DFT results

We ran PBEsol+SOC on Co4Al4SiGe3 (space group I4mm) (remark: doubtful: it includes the strain energy of another functional's geometry) and found that its formation energy referenced to the P4/nmm phases of CoAlGe and CoAlSi is 3.310 meV atom⁻¹.